| formula | system | theory | Te–Br interatomic distance (central atom to ligand) [Å] | bond angle ∠(Br–Te–Br) [°] |
|---|---|---|---|---|
| gaseous TeBr2 | name: tellurium dibromide | ωB97X-D3(BJ) | 2.456 | 99 |